BaInO3 in Pm-3m, neutral Ba-on-In antisite, 35-atom cell
functional: DFT (r2SCAN)
DOS near EF (about ±0.4 eV): 0.605 states/eV per atom

Sr2Bi3(001) surface in Pnna, film thickness 13.1 Å
functional: DFT-PBEsol
remark: doubtful: the cells may differ in a second way, such as a distortion that only some of them made, so their differences needn't come from the stated change
surface energy: 0.68 J/m^2

La8SbAs4S3 in R-3m
functional: DFT-PBEsol
Debye temperature from elastic constants: 287.5 K

Y2ScAu(010) surface in Imm2, film thickness 5.1 Å
functional: DFT (LDA)
DOS near EF (about ±0.2 eV): 2.084 states/eV per atom